a-HfO2 (6.7 F/nm²), surface Hf atom (bonded to 6 O and F; 3.5 Å below the surface's top heavy atom; one of 2 alike) by r2SCAN+rVV10 (remark: one small patch, and a learned potential made the glass; the surface is metastable, as it has a lower form) => shortest Hf-O bond distance 2.05 Å, longest Hf–O bond length 2.34 Å, length of the Hf–F bond 2.09 Å